First-principles data

Calculations on Ge4RuCo4Ni [P4/mmm] with LDA (remark: doubtful) yield a net spin moment of 0.1 μ_B/atom.
With rSCAN, we obtain for MnCo2Pb [Fm-3m] (at the lattice parameters of MnCo2Sn) a net spin moment of 1.3 μ_B/atom.
With r2SCAN+rVV10, we obtain for TaTi2 [Fd-3m] a net spin moment of 0.7 μ_B/atom.
With LDA, we obtain for VMnFeZn [F-43m] (remark: doubtful: the cell isn't fully relaxed) a net spin moment of 0.0 μ_B/atom.